Relaxed structures from a DFT study of randomly placed Ir atoms on Ni sites in NiSi (Pnma); 12.0 per 100 lattice sites, or 24% of the Ni sites

They can include metastable forms, forms that only their symmetry keeps from distorting, and reference structures, such as a clean host or a free molecule. Many lattices were held, and may come from another functional. Learned potentials proposed many of the starting structures, and made any amorphous part.

A periodic cell (23 Ir, 73 Ni and 96 Si atoms), relaxed in PBEsol with the lattice free:
192
Lattice="-0.0034 6.6029 -11.508 -10.4881 -6.6124 -5.7627 -10.4862 6.6141 5.7574" pbc="T T T"
Ni -10.511 -0.844 -15.463
Si -12.143 0.782 -14.766
Si -14.071 2.444 -13.899
Si -8.757 2.487 -13.889
Ni -10.41 0.786 -13.285
Ni -15.699 4.08 -13.348
Ni -10.437 4.178 -13.283
Ni -5.241 4.168 -13.31
Ni -13.056 4.151 -12.664
Ni -13.072 0.78 -12.615
Ni -7.838 0.814 -12.614
Ni -7.805 4.146 -12.614
Si -11.435 -0.845 -12.029
Si -11.37 2.477 -12.049
Si -6.23 2.542 -11.952
Si -16.708 5.741 -12.048
Si -6.23 5.783 -11.99
Si -11.407 5.746 -11.933
Si -9.479 -2.484 -11.188
Si -14.768 4.103 -11.219
Si -14.794 0.767 -11.084
Si -9.514 0.862 -11.095
Si -9.504 4.143 -11.089
Si -4.312 4.149 -11.072
Ni -13.184 -0.859 -10.457
Ni -7.864 -0.822 -10.442
Ir -13.061 2.488 -10.439
Ni -7.936 2.494 -10.416
Ni -13.106 5.721 -10.415
Ni -18.414 5.774 -10.433
Ni -7.941 5.763 -10.43
Ni -2.622 5.836 -10.376
Ir -10.437 -4.096 -9.77
Ir -10.506 -0.888 -9.779
Ni -10.462 2.538 -9.766
Ir -15.761 5.685 -9.788
Ir -15.756 2.511 -9.726
Ir -5.275 2.499 -9.692
Ni -10.515 5.764 -9.726
Ir -5.29 5.814 -9.714
Si -12.195 0.765 -9.099
Si -6.928 0.818 -9.088
Si -1.66 4.138 -9.11
Si -12.113 4.154 -9.066
Si -17.422 7.428 -9.13
Si -12.132 7.373 -9.067
Si -12.204 -2.447 -9.012
Si -17.47 4.147 -9.007
Si -6.983 4.154 -9.032
Si -6.965 7.397 -9.005
Si -14.089 -0.843 -8.193
Si -8.765 -0.782 -8.213
Si -8.82 2.515 -8.182
Si -19.301 5.785 -8.174
Si -14.016 5.822 -8.215
Si -8.866 5.791 -8.175
Si -3.532 5.795 -8.154
Si -14.038 9.089 -8.167
Si -14.026 2.433 -8.129
Si -3.525 2.478 -8.116
Si -8.868 9.076 -8.108
Ni -10.472 -2.498 -7.496
Ni -15.669 0.795 -7.496
Ni -5.228 0.799 -7.538
Ir -10.483 0.867 -7.487
Ni -15.742 4.095 -7.456
Ni -10.436 4.157 -7.513
Ni -5.214 4.164 -7.509
Ni -10.48 7.431 -7.514
Ni -5.223 7.442 -7.502
Ir -15.704 7.484 -7.515
Ni -10.433 10.745 -7.511
Ir -7.821 -2.465 -6.861
Ni -13.072 -2.448 -6.86
Ni -7.813 0.834 -6.878
Ni -18.287 4.123 -6.858
Ni -7.873 4.179 -6.865
Ni -2.563 4.17 -6.894
Ni -7.859 7.383 -6.854
Ni -13.112 0.753 -6.839
Ir -13.089 4.165 -6.811
Ni -13.044 7.403 -6.813
Ir -13.075 10.804 -6.843
Ni -7.855 10.753 -6.844
Si -11.413 -4.167 -6.275
Si -6.2 2.496 -6.29
Si -6.216 9.072 -6.273
Si -11.449 -0.883 -6.169
Si -6.172 -0.802 -6.191
Si -16.679 2.434 -6.2
Si -16.683 5.753 -6.18
Si -6.208 5.783 -6.197
Si -11.457 9.076 -6.199
Si -11.452 2.525 -6.129
Si -11.422 5.811 -6.148
Si -11.387 12.42 -6.141
Si -4.303 0.788 -5.358
Si -4.299 4.169 -5.381
Si -9.489 -5.827 -5.325
Si -14.809 -2.488 -5.344
Si -9.559 -2.42 -5.297
Si -14.774 0.816 -5.274
Si -9.566 0.805 -5.257
Si -9.558 4.161 -5.287
Si -14.775 7.409 -5.264
Si -9.576 7.413 -5.313
Si -9.563 10.75 -5.292
Si -14.84 4.131 -5.246
Ir -13.174 -4.162 -4.678
Ni -13.175 -0.851 -4.703
Ni -18.342 2.479 -4.683
Ir -7.952 2.473 -4.663
Ir -2.624 2.48 -4.674
Ni -7.898 5.811 -4.664
Ni -7.85 -4.145 -4.641
Ni -7.901 -0.794 -4.645
Ni -13.163 2.454 -4.641
Ni -13.169 5.83 -4.631
Ni -13.101 9.063 -4.616
Ir -7.955 9.061 -4.649
Ir -10.46 -4.136 -3.967
Ni -15.763 -0.862 -3.992
Ni -10.541 -0.824 -3.952
Ni -5.279 -0.841 -3.99
Ni -15.778 2.47 -3.964
Ni -10.574 2.468 -3.958
Ir -5.279 2.494 -3.968
Ni -5.284 5.737 -3.96
Ni -10.52 5.812 -3.972
Ni -10.566 9.082 -3.961
Ni -15.802 5.767 -3.947
Si -12.157 0.798 -3.406
Si -17.368 4.118 -3.382
Si -12.222 4.146 -3.376
Si -12.169 -2.44 -3.306
Si -6.913 -2.449 -3.348
Si -6.921 0.779 -3.284
Si -1.645 0.79 -3.278
Si -17.374 0.868 -3.308
Si -6.943 4.18 -3.286
Si -12.157 7.42 -3.317
Si -6.882 7.386 -3.273
Si -14.105 -0.906 -2.514
Si -8.813 -0.844 -2.451
Si -3.593 -0.768 -2.49
Si -14.09 5.808 -2.455
Si -8.793 5.806 -2.452
Si -19.241 2.407 -2.408
Si -8.838 2.447 -2.385
Si -14.071 2.517 -2.444
Si -8.857 9.066 -2.372
Si -3.554 2.463 -2.345
Ni -10.439 0.75 -1.809
Ni -15.726 0.839 -1.79
Ni -5.217 0.788 -1.779
Ni -15.665 4.13 -1.794
Ir -10.489 4.153 -1.772
Ni -5.223 4.15 -1.76
Ni -10.452 7.42 -1.804
Ni -10.434 10.747 -1.84
Ir -13.105 0.738 -1.161
Ni -18.276 0.79 -1.083
Ni -7.862 0.775 -1.119
Ni -2.577 0.769 -1.108
Ni -7.83 4.143 -1.123
Ni -13.121 4.222 -1.127
Ni -13.076 7.393 -1.13
Ni -7.831 7.445 -1.109
Si -11.417 9.099 -0.562
Si -11.417 2.403 -0.498
Si -6.207 2.466 -0.529
Si -6.162 5.784 -0.479
Si -16.658 2.476 -0.427
Si -11.456 5.852 -0.417
Si -9.552 0.787 0.433
Si -4.338 0.861 0.375
Si -14.773 4.179 0.424
Si -9.553 7.408 0.402
Si -14.839 0.865 0.451
Si -9.581 4.136 0.477
Ir -13.118 2.505 1.111
Ir -7.906 2.456 1.106
Ni -13.14 5.835 1.082
Ir -7.897 5.794 1.106
Ni -10.516 2.451 1.793
Ni -5.296 2.487 1.791
Ni -15.789 2.584 1.774
Ni -10.546 5.78 1.82
Si -12.111 4.2 2.412
Si -6.92 4.12 2.494
Si -8.827 5.784 3.378
Ni -10.422 7.397 4.002

A periodic cell (23 Ir, 73 Ni and 96 Si atoms), relaxed in PBEsol with the lattice free:
192
Lattice="0.0033 -0.0025 -11.5052 -10.5039 -9.9009 0.0009 -10.4991 9.8962 0.0052" pbc="T T T"
Si -9.508 -2.459 -11.077
Si -14.812 -2.446 -11.094
Si -4.297 -2.423 -11.117
Si -4.357 0.705 -11.075
Si -9.519 0.807 -11.069
Si -9.501 4.026 -11.097
Si -9.566 7.468 -11.056
Si -14.82 -5.759 -11.029
Si -9.539 -5.77 -11.048
Si -20.011 0.819 -10.99
Si -14.827 0.825 -10.979
Si -14.772 4.09 -11.044
Ni -7.929 2.412 -10.451
Ni -7.933 -7.388 -10.386
Ir -13.135 -4.107 -10.438
Ni -7.93 -4.117 -10.431
Ni -18.421 -0.86 -10.411
Ni -2.682 -0.863 -10.393
Ni -13.139 -0.834 -10.441
Ni -7.912 -0.838 -10.404
Ni -2.63 2.437 -10.406
Ni -13.162 2.487 -10.409
Ni -13.158 5.773 -10.431
Ni -7.894 5.811 -10.415
Ni -10.481 -4.064 -9.782
Ni -15.829 -0.878 -9.763
Ni -10.54 2.434 -9.751
Ir -5.295 2.388 -9.754
Ir -10.527 5.693 -9.783
Ni -10.53 -7.456 -9.726
Ir -5.27 -4.087 -9.728
Ni -15.81 -4.028 -9.733
Ni -5.323 -0.867 -9.716
Ni -10.499 -0.828 -9.739
Ni -15.794 2.504 -9.716
Ni -10.533 9.123 -9.708
Si -17.461 0.823 -9.164
Si -6.944 4.133 -9.177
Si -12.175 -5.83 -9.126
Si -6.934 -5.764 -9.065
Si -17.438 -2.478 -9.053
Si -12.114 -2.412 -9.099
Si -12.131 0.815 -9.133
Si -1.647 0.799 -9.099
Si -12.192 4.078 -9.097
Si -12.226 7.424 -9.112
Si -6.956 -2.459 -9.046
Si -6.968 0.771 -9.047
Si -14.117 -0.81 -8.349
Si -8.862 2.381 -8.252
Si -8.81 -7.445 -8.177
Si -14.02 -4.101 -8.155
Si -8.799 -4.077 -8.219
Si -19.284 -0.814 -8.233
Si -8.838 -0.816 -8.163
Si -3.582 -0.804 -8.202
Si -3.565 2.348 -8.202
Si -14.056 2.449 -8.223
Si -8.816 5.809 -8.152
Si -14.071 5.861 -8.134
Ir -10.395 -5.746 -7.565
Ni -15.728 -2.465 -7.555
Ni -10.44 -9.14 -7.549
Ni -10.402 -2.443 -7.538
Ni -5.223 -2.395 -7.508
Ni -5.241 0.709 -7.509
Ir -15.789 0.841 -7.532
Ni -10.434 0.817 -7.535
Ni -10.497 4.008 -7.518
Ni -15.757 4.104 -7.504
Ir -5.241 4.188 -7.499
Ir -10.493 7.502 -7.528
Ir -13.08 -5.918 -6.853
Ir -13.066 -2.301 -6.857
Ni -18.378 0.796 -6.86
Ir -7.923 4.032 -6.891
Ni -7.795 -5.738 -6.841
Ni -7.847 -2.467 -6.838
Ni -18.313 -2.389 -6.843
Ni -2.624 -2.402 -6.838
Ir -13.054 0.712 -6.828
Ni -7.847 0.818 -6.837
Ni -2.587 0.798 -6.845
Ir -13.108 4.153 -6.833
Si -11.396 -7.504 -6.21
Si -11.436 -4.067 -6.213
Si -6.213 -4.093 -6.214
Si -16.691 -4.03 -6.186
Si -16.708 -0.862 -6.158
Si -6.238 -0.839 -6.168
Si -11.444 2.423 -6.152
Si -6.176 2.4 -6.175
Si -16.747 2.519 -6.154
Si -11.447 5.766 -6.204
Si -11.326 -0.812 -6.105
Si -0.978 -0.75 -6.134
Si -9.508 -5.709 -5.295
Si -9.502 -2.463 -5.277
Si -4.301 -2.474 -5.318
Si -14.824 -2.432 -5.288
Si -20.014 0.746 -5.302
Si -9.514 0.815 -5.274
Si -4.304 0.789 -5.304
Si -9.578 4.044 -5.254
Si -14.855 4.148 -5.254
Si -9.568 7.484 -5.311
Si -14.827 -5.8 -5.22
Si -14.825 0.817 -5.222
Ni -7.918 -4.1 -4.66
Ni -2.694 -0.836 -4.667
Ni -7.903 -7.423 -4.648
Ir -13.124 -4.12 -4.569
Ni -18.416 -0.869 -4.637
Ni -13.137 -0.801 -4.594
Ni -7.901 -0.821 -4.643
Ni -7.899 2.373 -4.636
Ni -2.695 2.388 -4.647
Ni -13.162 2.478 -4.628
Ni -13.195 5.8 -4.613
Ir -7.862 5.869 -4.579
Ir -10.506 -7.404 -3.984
Ni -15.76 -4.054 -3.959
Ni -10.489 -4.075 -3.96
Ni -5.29 -4.063 -3.992
Ni -15.794 -0.861 -3.965
Ni -5.299 -0.858 -3.984
Ni -5.292 2.416 -3.974
Ni -15.809 2.484 -4.006
Ni -10.556 9.031 -3.958
Ni -10.486 -0.826 -3.943
Ni -10.53 2.422 -3.947
Ir -10.569 5.787 -3.935
Si -6.971 -5.751 -3.378
Si -17.463 0.809 -3.396
Si -12.142 0.817 -3.358
Si -1.693 0.783 -3.369
Si -6.959 4.059 -3.375
Si -12.182 -5.839 -3.262
Si -6.934 -2.47 -3.334
Si -12.138 -2.396 -3.27
Si -6.914 0.782 -3.317
Si -12.18 4.098 -3.304
Si -12.215 7.45 -3.291
Si -17.401 -2.406 -3.207
Si -14.085 -0.865 -2.474
Si -3.593 -0.892 -2.47
Si -14.026 2.501 -2.491
Si -3.6 2.487 -2.468
Si -8.787 -7.406 -2.368
Si -8.83 -4.112 -2.422
Si -19.297 -0.852 -2.443
Si -8.805 -0.822 -2.415
Si -8.817 2.442 -2.438
Si -14.105 5.791 -2.419
Si -14.027 -4.088 -2.342
Si -8.831 5.788 -2.28
Ni -10.445 -5.729 -1.766
Ni -15.683 -2.498 -1.772
Ni -10.423 -2.448 -1.787
Ni -5.24 -2.414 -1.81
Ni -5.253 0.723 -1.814
Ni -10.419 0.819 -1.8
Ir -15.785 0.86 -1.771
Ni -10.449 4.05 -1.78
Ir -15.73 4.082 -1.799
Ir -5.243 4.179 -1.779
Ni -10.477 7.477 -1.752
Ir -10.429 -9.152 -1.737
Ni -13.072 -5.84 -1.085
Ni -7.86 -5.75 -1.085
Ni -7.831 -2.483 -1.107
Ni -13.064 -2.394 -1.09
Ni -18.34 0.814 -1.067
Ir -13.061 0.803 -1.088
Ni -7.83 0.816 -1.101
Ir -2.648 0.811 -1.111
Ni -13.06 4.148 -1.082
Ni -7.857 4.074 -1.094
Ni -13.097 7.388 -1.089
Ni -18.353 -2.433 -1.036
Si -11.409 -4.099 -0.524
Si -6.218 -4.076 -0.493
Si -6.215 2.403 -0.51
Si -11.46 5.758 -0.532
Si -11.416 -7.39 -0.408
Si -16.716 -0.87 -0.434
Si -0.96 -0.886 -0.353
Si -11.378 -0.824 -0.436
Si -6.255 -0.847 -0.447
Si -11.435 2.47 -0.441
Si -6.249 5.847 -0.415
Si -16.757 2.49 -0.344

A periodic cell (23 Ir, 73 Ni and 96 Si atoms), relaxed in PBEsol with the lattice free:
192
Lattice="5.2357 -0.0084 -11.4936 10.4681 6.6248 5.7502 5.2373 -13.2466 -0.0091" pbc="T T T"
Si 6.162 -2.604 -11.055
Ni 7.763 -7.377 -10.398
Ni 7.82 -4.233 -10.369
Ir 7.883 -0.77 -10.351
Ir 10.388 -10.634 -9.729
Ir 10.431 -7.517 -9.749
Ni 10.438 -4.082 -9.676
Ir 5.163 -0.962 -9.7
Si 8.691 -9.085 -9.089
Si 14.03 -9.056 -9.127
Si 8.811 -2.534 -9.07
Si 8.805 -5.806 -9.05
Si 8.873 0.836 -8.979
Si 6.854 -7.363 -8.163
Si 12.157 -7.4 -8.172
Si 6.933 -4.136 -8.196
Si 12.135 -0.827 -8.161
Si 12.175 -10.783 -8.145
Si 12.12 -4.147 -8.141
Si 6.947 -0.872 -8.081
Ni 10.545 0.816 -7.552
Ir 15.784 -9.059 -7.544
Ni 15.769 -5.91 -7.504
Ni 10.498 -5.796 -7.536
Ni 5.3 -2.606 -7.496
Ni 10.518 -2.475 -7.547
Ni 10.473 -9.066 -7.443
Ir 5.273 0.822 -7.434
Ir 7.847 -9.124 -6.856
Ni 13.138 0.856 -6.881
Ir 13.078 -9.083 -6.81
Ni 13.14 -5.79 -6.833
Ni 7.904 -5.748 -6.846
Ni 7.93 -2.522 -6.833
Ni 13.071 -2.493 -6.846
Ni 7.939 0.812 -6.772
Ni 13.159 4.125 -6.847
Si 9.542 -4.144 -6.261
Si 9.505 -0.837 -6.255
Si 9.512 -7.419 -6.181
Si 14.766 -4.217 -6.206
Si 4.348 -0.947 -6.215
Si 14.715 -0.729 -6.152
Si 9.519 2.452 -6.203
Si 14.726 2.478 -6.202
Si 14.715 5.714 -6.198
Si 9.551 -10.726 -6.112
Si 14.778 -7.41 -6.098
Si 11.443 -5.894 -5.367
Si 11.48 0.866 -5.416
Si 6.148 -9.18 -5.277
Si 16.674 -5.827 -5.303
Si 6.222 -5.722 -5.333
Si 6.224 -2.504 -5.304
Si 11.432 -2.476 -5.303
Si 16.623 0.855 -5.303
Si 11.447 4.17 -5.251
Si 11.375 -9.092 -5.213
Si 16.628 -2.467 -5.171
Si 6.203 0.824 -5.186
Ni 7.846 -7.441 -4.653
Ni 13.098 -4.179 -4.678
Ni 7.816 -4.125 -4.691
Ir 2.608 -0.832 -4.672
Ni 7.785 -0.835 -4.657
Ni 13.08 -0.796 -4.657
Ni 13.071 2.488 -4.652
Ni 7.823 -10.793 -4.644
Ni 18.248 -7.471 -4.627
Ni 13.065 -7.433 -4.611
Ni 18.218 -4.19 -4.65
Ni 7.784 2.466 -4.588
Ir 5.248 -7.426 -4.011
Ni 10.415 -7.44 -3.957
Ir 10.468 -4.248 -4.017
Ni 15.65 -4.201 -3.974
Ni 5.207 -4.118 -3.972
Ir 10.446 -0.7 -4.013
Ir 10.429 2.432 -3.95
Ni 10.458 -10.748 -3.913
Ni 15.694 -7.422 -3.922
Ni 5.234 -0.887 -3.948
Ni 15.645 -0.763 -3.94
Ni 15.646 2.474 -3.949
Si 8.83 -9.109 -3.357
Si 8.769 -5.816 -3.357
Si 3.586 -2.567 -3.365
Si 8.771 -2.481 -3.372
Si 14.084 -2.501 -3.422
Si 14.037 -9.092 -3.325
Si 14.051 -5.816 -3.316
Si 19.242 -5.797 -3.336
Si 8.697 0.813 -3.256
Si 3.614 0.856 -3.311
Si 14.042 0.863 -3.314
Si 13.985 4.087 -3.254
Si 6.921 -10.765 -2.484
Si 17.319 -4.217 -2.451
Si 6.895 -4.089 -2.476
Si 6.933 -7.511 -2.417
Si 12.146 -7.465 -2.447
Si 17.363 -7.476 -2.372
Si 12.184 -4.239 -2.421
Si 6.867 -0.851 -2.394
Si 1.703 -0.825 -2.425
Si 12.194 -0.739 -2.423
Si 6.891 2.505 -2.372
Si 12.146 2.486 -2.372
Ni 5.294 -9.137 -1.844
Ni 10.525 -9.077 -1.795
Ni 10.537 -5.899 -1.798
Ni 15.739 -5.828 -1.786
Ni 5.246 -5.73 -1.753
Ni 5.3 -2.519 -1.78
Ni 15.744 -2.507 -1.817
Ni 5.284 0.819 -1.787
Ni 15.758 0.909 -1.797
Ni 10.472 4.153 -1.759
Ir 10.448 -2.454 -1.722
Ni 10.464 0.843 -1.73
Ni 7.93 -9.138 -1.165
Ir 13.173 -2.506 -1.154
Ni 13.117 -9.086 -1.1
Ni 13.143 -5.868 -1.1
Ir 7.871 -5.78 -1.104
Ni 18.334 -5.785 -1.124
Ir 2.642 -2.578 -1.124
Ni 7.843 -2.483 -1.099
Ni 7.854 0.82 -1.083
Ni 2.695 0.867 -1.147
Ni 13.135 0.907 -1.114
Ni 13.11 4.087 -1.091
Si 9.603 -10.762 -0.524
Si 14.765 -7.474 -0.464
Si 4.269 -7.414 -0.522
Si 9.54 -4.189 -0.454
Si 14.768 -4.194 -0.459
Si 4.336 -0.824 -0.5
Si 14.8 -0.766 -0.544
Si 9.47 2.496 -0.479
Si 9.533 -7.483 -0.441
Si 4.335 -4.134 -0.372
Si 9.468 -0.77 -0.407
Si 14.764 2.476 -0.414
Si 6.24 -9.09 0.297
Si 6.119 -12.422 0.443
Si 11.433 -9.093 0.442
Si 11.452 -5.876 0.378
Si 16.632 -5.795 0.416
Si 11.35 0.869 0.388
Si 11.394 4.101 0.428
Si 6.141 -5.725 0.496
Si 6.217 -2.48 0.463
Si 11.397 -2.447 0.511
Si 6.204 0.817 0.454
Ir 7.889 -10.799 1.075
Ni 13.075 -7.49 1.053
Ni 7.839 -7.414 1.09
Ni 13.079 -4.213 1.084
Ni 7.79 -4.136 1.133
Ni 7.801 -0.812 1.101
Ir 13.011 -0.724 1.097
Ni 13.021 2.429 1.057
Ni 7.805 2.499 1.071
Ni 15.665 -7.5 1.73
Ni 10.428 -7.421 1.731
Ni 15.642 -4.166 1.739
Ni 5.261 2.463 1.738
Ni 10.404 2.477 1.743
Ir 10.454 -4.227 1.777
Ni 5.254 -0.835 1.773
Ni 10.368 -0.718 1.795
Si 14.013 -5.845 2.341
Si 8.761 -2.464 2.385
Si 14.005 -2.514 2.374
Si 8.775 0.859 2.414
Si 8.821 4.125 2.387
Si 8.774 -5.813 2.472
Si 14.046 0.925 2.489
Si 12.195 -7.457 3.246
Si 12.084 2.422 3.248
Si 12.127 -0.724 3.344
Si 6.922 2.498 3.285
Si 12.171 -4.223 3.351
Ir 15.727 -5.826 3.936
Ni 10.464 4.101 3.937
Ir 10.426 -2.407 4.042
Ni 10.48 0.864 3.966
Ni 13.109 -5.86 4.643
Ir 13.126 -2.472 4.657
Ni 13.121 0.915 4.683
Si 14.737 -4.123 5.283
